Simulation summary

| Compound | Symmetry | Method | Result |
|---|---|---|---|
| Mg3CuGa3Ge2 | P-62m | DFT (r2SCAN) | 3d-projected local density of states at the Fermi level per eV per copper atom 0.086; 4s-projected local density of states at the Fermi level per eV per gallium atom 0.10; 4p-projected local density of states at the Fermi level per eV per gallium atom 0.21; 4s-projected local density of states at the Fermi level per eV per germanium atom 0.027; 4p-projected local density of states at the Fermi level per eV per germanium atom 0.33 |
| La3C3Cl2 | P21/c | DFT (r2SCAN) | 5d-projected local density of states at the Fermi level per eV per lanthanum atom 0.46; 4f-projected local density of states at the Fermi level per eV per lanthanum atom 0.12; 2p-projected local density of states at the Fermi level per eV per carbon atom 0.23; 3p-projected local density of states at the Fermi level per eV per chlorine atom 0.017 |
| BaSrAl$_{2}$ | Amm2, no. 38 | DFT (r2SCAN) | 5d-projected local density of states at the Fermi level per eV per barium atom 0.87; 4d-projected local density of states at the Fermi level per eV per strontium atom 0.64; 3p-projected local density of states at the Fermi level per eV per aluminum atom 0.98 |
| Ba8Ge2P | C2/m | DFT (r2SCAN) | 5d-projected local density of states at the Fermi level per eV per barium atom 0.36; 4s-projected local density of states at the Fermi level per eV per germanium atom 0.006; 4p-projected local density of states at the Fermi level per eV per germanium atom 0.15; 3p-projected local density of states at the Fermi level per eV per phosphorus atom 0.063 |
| Co$_{2}$Ni | Immm, no. 71 | DFT (r2SCAN) | 3d-projected local density of states at the Fermi level per eV per cobalt atom 0.99; 3d-projected local density of states at the Fermi level per eV per nickel atom 0.91 |
| Sr$_{2}$Mg$_{6}$IrPt | Fm$\bar{3}$m, no. 225 | DFT (r2SCAN) | 4d-projected local density of states at the Fermi level per eV per strontium atom 0.74; 5d-projected local density of states at the Fermi level per eV per iridium atom 0.26; 5d-projected local density of states at the Fermi level per eV per platinum atom 0.11 |
| Mg$_{2}$MnPd$_{3}$ | C2/m, no. 12 | DFT (r2SCAN) | 3d-projected local density of states at the Fermi level per eV per manganese atom 0.21; 4d-projected local density of states at the Fermi level per eV per palladium atom 0.12 |
| LaCeGe$_{4}$ | I$\bar{4}$m2, no. 119 | DFT (r2SCAN) | 5d-projected local density of states at the Fermi level per eV per lanthanum atom 0.39; 4f-projected local density of states at the Fermi level per eV per lanthanum atom 0.11; 5d-projected local density of states at the Fermi level per eV per cerium atom 0.42; 4f-projected local density of states at the Fermi level per eV per cerium atom 0.65; 4s-projected local density of states at the Fermi level per eV per germanium atom 0.053; 4p-projected local density of states at the Fermi level per eV per germanium atom 0.20 |
| CuAu$_{14}$Al | Amm2, no. 38 | DFT (r2SCAN) | 3d-projected local density of states at the Fermi level per eV per copper atom 0.10; 5d-projected local density of states at the Fermi level per eV per gold atom 0.093; 3p-projected local density of states at the Fermi level per eV per aluminum atom 0.46 |
| LaRhAs$_{2}$ | R$\bar{3}$m, no. 166 | DFT (r2SCAN) | 5d-projected local density of states at the Fermi level per eV per lanthanum atom 0.050; 4f-projected local density of states at the Fermi level per eV per lanthanum atom 0.007; 4d-projected local density of states at the Fermi level per eV per rhodium atom 0.058; 4s-projected local density of states at the Fermi level per eV per arsenic atom 0.006; 4p-projected local density of states at the Fermi level per eV per arsenic atom 0.023 |
| SrY$_{4}$Pd$_{5}$ | P4/mmm, no. 123 | DFT (r2SCAN) | 4d-projected local density of states at the Fermi level per eV per strontium atom 0.62; 4d-projected local density of states at the Fermi level per eV per yttrium atom 0.69; 4d-projected local density of states at the Fermi level per eV per palladium atom 0.15 |
| Ra$_{2}$ZnReO$_{6}$ | Fm$\bar{3}$m, no. 225 | DFT (r2SCAN) | 6d-projected local density of states at the Fermi level per eV per radium atom 0.086; 3d-projected local density of states at the Fermi level per eV per zinc atom 0.006; 5d-projected local density of states at the Fermi level per eV per rhenium atom 2.10; 2p-projected local density of states at the Fermi level per eV per oxygen atom 0.25 |